Computed values

Within DFT (r2SCAN), Pt3Rh4Co2 (space group C2/m) is found to have a ⟨q_Bader⟩(Co) of 0.56 e, a ⟨q_Bader⟩(Rh) of 0.02 e and a ⟨q_Bader⟩(Pt) of -0.40 e.
Within DFT (r2SCAN), AgCaSi2 (space group Pnma) is found to have a ⟨q_Bader⟩(Ca) of 1.41 e, a ⟨q_Bader⟩(Ag) of -0.37 e and a ⟨q_Bader⟩(Si) of -0.52 e.
Within DFT (r2SCAN), Ga2NiV (space group P4/mmm) is found to have a ⟨q_Bader⟩(V) of 0.63 e, a ⟨q_Bader⟩(Ni) of -0.31 e and a ⟨q_Bader⟩(Ga) of -0.16 e.
Within DFT (r2SCAN), nickel germanide (space group P6/mmm) is found to have a ⟨q_Bader⟩(Ni) of -0.14 e and a ⟨q_Bader⟩(Ge) of 0.14 e.
Within DFT (r2SCAN), RuCo4Sc (space group F-43m) is found to have a ⟨q_Bader⟩(Sc) of 1.57 e, a ⟨q_Bader⟩(Co) of -0.25 e and a ⟨q_Bader⟩(Ru) of -0.56 e.
Within DFT (r2SCAN), CoTi6Se2 (space group P-62m) is found to have a ⟨q_Bader⟩(Ti) of 0.96 e, a ⟨q_Bader⟩(Co) of -2.29 e and a ⟨q_Bader⟩(Se) of -1.73 e.
Zn3AgSr2Si4 (space group P-4m2) was studied in DFT (r2SCAN), where its ⟨q_Bader⟩(Sr) equals 1.37 e, its ⟨q_Bader⟩(Ag) equals -0.44 e, its ⟨q_Bader⟩(Zn) equals -0.02 e and its ⟨q_Bader⟩(Si) equals -0.56 e.
dimolybdenum nitride (space group Pmm2) was studied in DFT (r2SCAN), where its ⟨q_Bader⟩(Mo) equals 0.75 e and its ⟨q_Bader⟩(N) equals -1.49 e.
V2La2N5 (space group P1) was studied in DFT (r2SCAN), where its ⟨q_Bader⟩(La) equals 1.95 e, its ⟨q_Bader⟩(V) equals 1.87 e and its ⟨q_Bader⟩(N) equals -1.53 e.
Within DFT (r2SCAN), Sr2Zn5Sn (space group Cmcm) is found to have a ⟨q_Bader⟩(Sr) of 1.34 e, a ⟨q_Bader⟩(Zn) of -0.32 e and a ⟨q_Bader⟩(Sn) of -1.08 e.
Ba2CeNpS6 (space group P21/c) was studied in r²SCAN+rVV10, where its ⟨q_Bader⟩(Ba) equals 1.53 e, its ⟨q_Bader⟩(Ce) equals 1.96 e, its ⟨q_Bader⟩(Np) equals 2.04 e and its ⟨q_Bader⟩(S) equals -1.18 e.
PdAgTe2 (space group Pmma) was studied in DFT (r2SCAN), where its ⟨q_Bader⟩(Ag) equals 0.17 e, its ⟨q_Bader⟩(Pd) equals -0.09 e and its ⟨q_Bader⟩(Te) equals -0.04 e.
Mg2Ag5Zn5 (space group C2/m) was studied in DFT (r2SCAN), where its ⟨q_Bader⟩(Mg) equals 1.58 e, its ⟨q_Bader⟩(Ag) equals -0.64 e and its ⟨q_Bader⟩(Zn) equals 0.01 e.
Within DFT (r2SCAN), ordered Ta1.5Nb0.5S3 (space group P6322) is found to have a ⟨q_Bader⟩(Ta) of 1.63 e, a ⟨q_Bader⟩(Nb) of 1.58 e and a ⟨q_Bader⟩(S) of -1.08 e.
Within DFT (r2SCAN), Al12Mg16Sb (space group Cm) is found to have a ⟨q_Bader⟩(Mg) of 1.38 e, a ⟨q_Bader⟩(Al) of -1.66 e and a ⟨q_Bader⟩(Sb) of -2.08 e.
Within DFT (r2SCAN), Sn4CdRb3 (space group Pmmn) is found to have a ⟨q_Bader⟩(Rb) of 0.75 e, a ⟨q_Bader⟩(Cd) of -0.18 e and a ⟨q_Bader⟩(Sn) of -0.51 e.
Within DFT (r2SCAN), PdCuAsS2 (space group Cmc21) is found to have a ⟨q_Bader⟩(Cu) of 0.60 e, a ⟨q_Bader⟩(Pd) of 0.20 e, a ⟨q_Bader⟩(As) of 0.43 e and a ⟨q_Bader⟩(S) of -0.61 e.
Within DFT (r2SCAN), VRhIr4 (space group Cmmm) is found to have a ⟨q_Bader⟩(V) of 1.39 e, a ⟨q_Bader⟩(Rh) of -0.17 e and a ⟨q_Bader⟩(Ir) of -0.30 e.
Within DFT (r2SCAN), Rh5ZrSc2B2 (space group P4/mbm) is found to have a ⟨q_Bader⟩(Sc) of 1.67 e, a ⟨q_Bader⟩(Zr) of 1.60 e, a ⟨q_Bader⟩(Rh) of -0.93 e and a ⟨q_Bader⟩(B) of -0.14 e.
Within DFT (r2SCAN), Y2Pt5Cu2Au (space group P4/mbm) is found to have a ⟨q_Bader⟩(Y) of 1.86 e, a ⟨q_Bader⟩(Pt) of -0.70 e, a ⟨q_Bader⟩(Cu) of 0.03 e and a ⟨q_Bader⟩(Au) of -0.26 e.
Within r²SCAN+rVV10, LaTl5Se4 (space group C2/m) is found to have a ⟨q_Bader⟩(Tl) of 0.46 e, a ⟨q_Bader⟩(La) of 1.83 e and a ⟨q_Bader⟩(Se) of -1.04 e.
ordered TiIn0.2Ga0.8 (space group P4/mmm) was studied in DFT (r2SCAN), where its ⟨q_Bader⟩(Ti) equals 0.93 e, its ⟨q_Bader⟩(In) equals -0.77 e and its ⟨q_Bader⟩(Ga) equals -0.97 e.
Np2UCs2S6 (space group C2/m) was studied in r²SCAN+rVV10, where its ⟨q_Bader⟩(Cs) equals 0.81 e, its ⟨q_Bader⟩(U) equals 2.08 e, its ⟨q_Bader⟩(Np) equals 1.90 e and its ⟨q_Bader⟩(S) equals -1.25 e.
Within DFT (r2SCAN), Tl3Ca7N2 (space group Cmmm) is found to have a ⟨q_Bader⟩(Ca) of 1.34 e, a ⟨q_Bader⟩(Tl) of -1.75 e and a ⟨q_Bader⟩(N) of -2.07 e.